First-principles data

Ba<sub>4</sub>IrO<sub>6</sub> (space group R-3c) / r²SCAN shifted to the HSE06 gap / calculated onset above band gap 0.01 eV / onset of direct absorption at 10 per μm 1.61 eV / direct absorption at 589 nm 3.2 per μm / efficiency of an ideal solar cell 0.5 μm thick by direct absorption 21.3 %